## (0001) face of bare titanium, ordered monolayer of the amine C6H7N (R-NH2 → RNH2*, R = phenyl), packing density 3.85 molecules/nm², 2 per supercell
optB88-vdW on rev-vdW-DF2 geometries results
remark: not checked against measurements; r2SCAN+rVV10's magnetism here may be an artefact; noisy by about 0.05 eV
Φ_bare: 4.58 eV

## dication [Cr(C₄H₅O₆)(H₂O)₄]²⁺ in water, octahedral, quartet, ligand bound by 1 alcohol OH and 1 carboxyl O, protonated at alcohol O, carboxyl O and coordinated alcohol O; ligand, in any protonation state: L-tartrate
B3LYP-D4/C-PCM with no outer waters results
harmonic frequency of the highest-energy normal mode: 3794 1/cm

## gaseous HgC10H20N2S4, the monomer of Hg2(S2CNEt2)4, from the P21/c crystal, 2 f.u. per primitive cell
rev-vdW-DF2 results
dipole moment: 0.04 D

## dititanium nitride (Ti₂N) (P4₂/mnm), cadmium diffusing by the vacancy mechanism, substitutional on the Ti site, paired with V_Ti
optB86b-vdW on r2SCAN geometries results
remark: not checked against measurements; activation energies built on it missed their lab check
energy barrier for migration parallel to [001]: 2.46 eV
upper limit on the migration energy for diffusion in all three dimensions: 2.46 eV
highest saddle-point energy for solute jumps, relative to the most stable solute–vacancy pair: 0.88 eV

## SiO₂(101) (α-cristobalite, 4.9 single silanols/nm²), band of the O-H stretch of weakly hydrogen-bonded OH bonded to Si (the higher in wavenumber of 2 such; 3 modes per cell) at the reacting site before the step O-H* + HfI4 → O-HfI3* + HI, cell covering 1.6 square nanometres
PBEsol results
remark: such values missed their lab check in r2SCAN+rVV10
intensity-weighted centroid of the harmonic frequencies: 3588 1/cm

## wurtzite GaN (P63mc), Li on Ga's site next to interstitial F, charge -2, spin 1/2, about Cs symmetry, nucleus: Ga with 4 N at 1.88 to 1.97 Å, 1.88 Å from the atom with the most spin
DD-PBE0 on HSE06 geometries results
nuclear quadrupole coupling constant (NQCC) of gallium-69: 19.9 MHz
Voronoi spin population of the atom: -0.002 electrons

## amorphous indium gallium oxide with an atomic In:Ga ratio of 1:1, In atom (bonded to 5 O; 3.57 Å from the defect) at an O vacancy (charge 0; the missing O was bonded to 1 In and 2 Ga; nearest metals Ga at 1.4 Å, In at 1.9 Å, Ga at 2.2 Å, In at 3.6 Å and Ga at 3.7 Å)
LAK on r2SCAN geometries results
remark: such values missed their lab check, which had only other elements; a learned potential made the glass
¹¹⁵In NMR quadrupolar coupling parameter C_Q: -250 MHz

## the reaction CH3I* → CH3* + I* on Si-terminated HfSi(210) (axes b < c < a)
optB88-vdW//rev-vdW-DF2 results
remark: the same calculation in rev-vdW-DF2 missed its lab check
forward activation barrier from the adsorbed reactant: 0.58 eV
energy of the activated complex relative to the reactant in the gas phase: -0.45 eV

## surface reaction RhH(CO)₄_ads → Rh(CO)₄_ads + H_ads on Rh(111) with 7.9 × 10¹⁴ cm⁻² of preadsorbed CO, 1.01 nm² of surface per periodic cell
r2SCAN+rVV10//rev-vdW-DF2 results
remark: the same calculation in rev-vdW-DF2 missed its lab check on clean surfaces' barriers; only an estimate, as no saddle converged; the slab's lower magnetic state isn't used
energy of the activated complex relative to the reactant in the gas phase: -3.19 eV

## CH₂CNCH adsorbate on the Co/Si-terminated CoSi₂(110) facet
rev-vdW-DF2 results
remark: this method missed its lab check
energy of formation from CH₄(g), NH₃(g) and H₂(g): 3.75 eV

## gallium monoarsenide (GaAs), interstitial lithium atom (Liᵢ), charge +1, Td symmetry, atom: the defect's Li, with 4 As and 6 Ga as neighbours
r2SCAN results
single-atom spring constant k_max along the stiffest direction with all other atoms clamped: 3.37 eV/Å²
second-largest eigenvalue of the single-atom Hessian (all other atoms frozen): 3.33 eV/Å²
on-site IFC (softest axis, other atoms fixed): 3.28 eV/Å²

## amorphous In-Zn oxide (In:Zn = 1:3), In atom (bonded to 6 O at 2.14 to 2.32 Å), defect-free, quenched sample 7
HSE06 on r2SCAN geometries results
remark: such values missed their lab check, which had only other elements; a learned potential made the glass
¹¹⁵In NMR quadrupolar coupling parameter C_Q: 91 MHz